V5Co in Cmmm
functional: r2SCAN
reflectance (450 nm): 54 %
reflectance (550 nm): 59 %
reflectance (633 nm): 62 %
reflectance (650 nm): 62 %

Cu13Zn3 in P-6m2
functional: r2SCAN
interband ε2 (3 eV): 6.0
interband ε2 (5 eV): 7.2